Simulation summary

* Cd4P2Se (P42/nmc, No. 137): HSE06 calculated band gap E_g 0.69 eV
* Sc2WO6 (Pbcn, No. 60): DD-r2SCANH with spin-orbit coupling calculated band gap E_g 4.92 eV
* Nb3MoC4 (R-3m): r²SCAN calculated band gap E_g 0.00 eV
* Ca3PN (Pm-3m): DD-r2SCANH calculated band gap E_g 1.87 eV
* Li6TiSi2O9 (Cmc21, No. 36): HSE06 calculated band gap E_g 5.50 eV
* NiAsP7 (C2/m, No. 12): r2SCAN+rVV10 calculated band gap E_g 0.14 eV
* lutetium(III) bromide (LuBr3) (P63/mmc, No. 194): HSE06 calculated band gap E_g 3.86 eV
* CsInF4 (P4/mbm): HSE06 calculated band gap E_g 6.51 eV
* Lu2CBr2 (R-3m, No. 166): HSE06+D3 calculated band gap E_g 1.58 eV
* ZnP3S3 (P-1, No. 2): r2SCAN+rVV10 calculated band gap E_g 1.13 eV
* Ba(SCN)2 (Pmn21): r²SCAN calculated band gap E_g 3.91 eV
* CsBi2F7 (Cmm2, No. 35): HSE06 calculated band gap E_g 5.37 eV